First-principles data

GGA-PBEsol run on Pd₇Cu₅, (100)-cut slab, t_film ≈ 7 Å, surface ∥ parent {10-10}_hex, Zn replacing the outermost Cu finished: mean distance to the nearest neighbour = 2.549 Å, height between the outermost atoms = 5.633 Å, distance from a replaced site to the nearest atom of the rest of the film = 2.540 Å
BEEF-vdW run on monoclinic Mo₂Ge₃(100) surface (space group C2/m, no. 12), 11.1 Å thick finished: work function = 5.0 eV